DFT results

## La₅W₂O₁₂ [C2/m]
DFT-r2SCAN results
bulk modulus B: 150 GPa

## NbMo [Cmmm]
DFT-r2SCAN results
bulk modulus B: 224 GPa

## ordered CdTe₀.₂₅Se₀.₇₅ [P4̄3m]
r2SCAN+rVV10 results
bulk modulus B: 51 GPa

## Rb₃CoF₆ [Fm3̄m]
r2SCAN+rVV10 results
bulk modulus B: 46 GPa

## Hg2CdS3 [Cmc21]
r2SCAN+rVV10 results
bulk modulus B: 62 GPa

## Rb₂HgO₂ [I4/mmm]
r2SCAN+rVV10 results
bulk modulus B: 32 GPa

## SrLaO₂(O₂) [Cm]
r2SCAN+rVV10 results
bulk modulus B: 72 GPa

## LaRh₂Sn [P6₃/mmc]
DFT-r2SCAN results
bulk modulus B: 91 GPa

## Sc₃Sb₂Se [P3̄m1]
r2SCAN+rVV10 results
bulk modulus B: 76 GPa

## Ti₄Ga₃C₆ [P6₃/mmc]
DFT-r2SCAN results
bulk modulus B: 205 GPa

## CsBiCl₄ [C2/c]
r2SCAN+rVV10 results
bulk modulus B: 15 GPa

## C₆H₅ON₂Cl [P2₁/c]
r2SCAN+rVV10 results
bulk modulus B: 15 GPa